Computed values

## bixbyite indium oxide (Ia-3), Ti_In–O_i complex, +1 charge state, on the indium site with 6 oxygen neighbors between 2.13 and 2.23 Å
r2SCAN results
remark: such values missed their lab check, which had only other elements
initial-state In 3d core-level shift ΔEB with respect to the perfect crystal for the atom at 3.0 Å from the defect centre: 0.52 eV
initial-state In 3d core-level shift ΔEB with respect to the perfect crystal for the atom at 3.2 Å from the defect centre: 0.29 eV
initial-state contribution to the In 3d XPS binding-energy shift from the pristine crystal, averaged over 2 atoms 3.4 Å from the defect centre: 0.42 eV
initial-state In 3d core-level shift ΔEB with respect to the perfect crystal for the atom at 3.6 Å from the defect centre: 0.43 eV
initial-state In 3d core-level shift ΔEB with respect to the perfect crystal for the atom at 3.9 Å from the defect centre: 0.30 eV